Simulation summary

| Crystal | Space group | System | Theory | Remark | Result | observed |
|---|---|---|---|---|---|---|
| In3AlAs2Sb2 | Amm2 | Ge substituting for In (site 2 of 2), 1 in 12 | DFT (PBEsol) | doubtful | substitutional energy 0.75 eV | - |
| Ti$_3$Pd$_2$ | P4/mmm | - | hybrid DFT (HSE06) | - | total magnetic moment per atom 0.41 μB/atom | - |
| CaLaAuZn | F-43m | (110) slab, 10.3 Å slab | DFT (r2SCAN) | - | WF 2.96 eV | - |
| 2H-CuAlO2 | P63/mmc | Ru substituting for Al, 5.56% Ru | PBE0-1/3 | - | calculated E$_{LUMO}$ − E$_{HOMO}$ 4.027 eV; total spin moment m$_s$ of the cell 1 Bohr magnetons; maximum local spin moment 0.740 Bohr magnetons | - |
| fcc Co | - | (111) slab, 4.0 Å slab | PET-OMat-S (machine-learned potential) | - | γ$_{surf}$ 2.03 J/m^2 | Co (Fm-3m): mean surface energy = 2.282 J/m² (high temperature, near melting point) |
| Ge$_2$SbTe$_3$ | P2$_1$/m | - | vdW-DF-cx | doubtful: it includes the strain energy of another functional's geometry | formation enthalpy 0.00 eV per atom | - |
| SrMnTeO6 | P312 | (11-20) surface, 7.6 Å film | PET-OMat-S (machine-learned potential) | - | γ$_{surf}$ 1.14 J/m^2 | - |
| Zr$_3$C | R-3m | (11-20) slab, 8.1 Å slab | DFT (r2SCAN) | - | WF 3.11 eV | - |
| Ir4Cu | I4/m | - | DFT (PBEsol) | - | volume per atom 13.6 Å^3/atom | - |
| NiAs-type AlAs | P63/mmc | - | optB86b-vdW | doubtful | density of states within about 0.4 eV of the Fermi energy 0.217 states/eV per atom | - |
| Pt$_2$Ni$_5$Ga$_2$ | C2/m | (110) slab, 10.1 Å slab | DFT (r2SCAN) | - | ⟨d$_{NN}$⟩ 2.447 Å; distance between the top and bottom atomic planes of the slab 9.407 Å; minimum nearest-neighbour distance 2.381 Å | - |
| K5PtAuO2 | P4/mmm | - | HSEsol | - | calculated largest eigenvalue gap in the neighborhood of the Fermi level 0.713 eV; calculated E$_{LUMO}$ − E$_{HOMO}$ 0.713 eV | - |
| Mg$_2$Sc$_3$Cu | P4/mmm | - | DFT-LDA | doubtful: it includes the strain energy of another functional's geometry | formation enthalpy -0.10 eV per atom | - |
| Zr$_5$AgIn$_4$ | P4/mmm | Cd$_{\mathrm{In}}$ (site 1 of 2), site fraction 1/16 | DFT (r2SCAN) | - | substitutional energy 0.48 eV | - |
| RhCu | P4/nmm | Cu$_{\mathrm{Rh}}^{0}$, 32-atom simulation cell | DFT (r2SCAN) | - | average outward relaxation of the first-neighbor shell around the defect -0.013 Å; largest atomic shift in the host crystal 0.023 Å | - |
| Ba$_2$Sr$_3$Nb$_4$O$_{15}$ | P3m1 | - | r²SCAN0 | doubtful: it includes the strain energy of another functional's geometry | enthalpy of mixing ΔH$_{mix}$ from the P-3m1 end members Ba$_5$Nb$_4$O$_{15}$ and Sr$_5$Nb$_4$O$_{15}$ 4.614 meV per atom | - |